Calculated properties

formula & space group & method & volume per atom [A^3/atom] \\
\hline
Hg4CdSe4Te & Imm2 & PET-MAD-S 1.6+D3(BJ) (machine-learned potential) & 30 \\